DFT results

- B20 RuGe: PBEsol onset of strong absorption (10 per μm) 0.314 eV, reflectance at 589 nm 53.16 %, refractive index at 589 nm 4.323, extinction coefficient at 589 nm 2.930, refractive index at 193 nm 2.385, extinction coefficient at 193 nm 2.898